transition-state theory on r2SCAN+rVV10 gives the reaction O-SiH(NMe2)(OH)* + H2O → O-SiH(OH)2* + HNMe2 (co-reactant's ligand exchange; following O-H* + SiH(NMe2)3 → O-SiH(NMe2)2* + HNMe2 and then O-SiH(NMe2)2* + H2O → O-SiH(NMe2)(OH)* + HNMe2; the grafted Si is bonded to one O of the surface) on α-cristobalite SiO2(101) with 4.9 single silanols per nm² (1.63 nm² cell) (remark: this method missed its lab check on barriers; a higher saddle may lie on the way; the products lie above the transition state) a log10 of the rate of crossing the barrier in s⁻¹ (from the gas at 1 Torr, per free site, 200 °C) of 1.5, a log10 of the rate of crossing the barrier in s⁻¹ (from the gas at 1 Torr, per free site, 300 °C) of 1.5, a log10 of the rate of crossing the barrier in s⁻¹ (from the gas at 1 Torr, per free site, 400 °C) of 1.5, a log10 of the rate constant of crossing the barrier in s⁻¹ (from the adsorbed state, 100 °C) of 1.1, a log10 of the rate constant of crossing the barrier in s⁻¹ (from the adsorbed state, 200 °C) of 3.5 and a log10 of the rate constant of crossing the barrier in s⁻¹ (from the adsorbed state, 300 °C) of 5.0.